First-principles data

We ran r²SCAN+rVV10 on cubic BAs(100) with a tetragonal HgCdTe₂(001) [zincblende (100)] overlayer and found that its work of separation (WoS) is 1.29 J m⁻², its minimum distance across the interface d_min is 2.26 Å and its dipole potential step across the interface is -0.794 eV. When olivine-type BeAl₂O₄(100) with a hexagonal Nb₂AlC(0001) overlayer is calculated with r²SCAN+rVV10 (remark: this method failed a lab check: work of separation), the work of separation (WoS) is 2.37 J m⁻². We ran r²SCAN+rVV10 on tetragonal Ba₃SiO₅(001) with a Ruddlesden-Popper Ba₂ZrS₄(001) overlayer and found that its work of separation (WoS) is 0.755 J m⁻², its minimum distance across the interface d_min is 2.39 Å and its dipole potential step across the interface is 1.79 eV. When Fm-3m SrO(100) on C2/c BiVO4(010) is calculated with r²SCAN+rVV10, the work of separation (WoS) is 0.927 J m⁻², the minimum distance across the interface d_min is 2.38 Å and the dipole potential step across the interface is -3.11 eV. When cubic CsH(100) with a cubic C(100) overlayer is calculated with r²SCAN+rVV10, the work of separation (WoS) is 0.354 J m⁻² and the minimum distance across the interface d_min is 3.30 Å. When cubic NaBr(100) with a cubic InP(100) overlayer is calculated with r²SCAN+rVV10, the work of separation (WoS) is 0.512 J m⁻², the minimum distance across the interface d_min is 2.94 Å and the dipole potential step across the interface is 1.04 eV. When hexagonal Ta₂GaC(0001) with a monoclinic Ni₃Sn₄(100) overlayer is calculated with r²SCAN+rVV10, the work of separation (WoS) is 4.01 J m⁻², the minimum distance across the interface d_min is 2.50 Å and the V_CPD is -0.675 eV. We ran r²SCAN+rVV10 on orthorhombic MgTi₂O₅(001) with a PuBr3-type DyCl₃(001) overlayer, fit 2 and found that its work of separation (WoS) is 0.245 J m⁻², its minimum distance across the interface d_min is 2.62 Å and its dipole potential step across the interface is -0.0250 eV. When R-3m CaCN2(01-12) on P42/n Ag4SiO4(111) is calculated with r²SCAN+rVV10, the work of separation (WoS) is 0.890 J m⁻², the minimum distance across the interface d_min is 2.11 Å and the dipole potential step across the interface is -0.242 eV. When emplectite BiCuS₂(001) with a monoclinic Ba₂Bi₂O₅(100) overlayer is calculated with r²SCAN+rVV10, the work of separation (WoS) is 0.588 J m⁻², the minimum distance across the interface d_min is 1.93 Å and the dipole potential step across the interface is -1.08 eV. We ran r²SCAN+rVV10 on orthorhombic RuAs₂(010) with a hexagonal AgCoO₂(101̄0) overlayer, fit 2 and found that its work of separation (WoS) is 0.714 J m⁻², its minimum distance across the interface d_min is 1.90 Å and its dipole potential step across the interface is -0.299 eV. When vacancy-ordered double perovskite Cs₂ZrCl₆(111) with a trigonal CaCd₂As₂(0001) overlayer is calculated with r²SCAN+rVV10, the work of separation (WoS) is 0.354 J m⁻², the minimum distance across the interface d_min is 3.02 Å and the dipole potential step across the interface is 0.368 eV.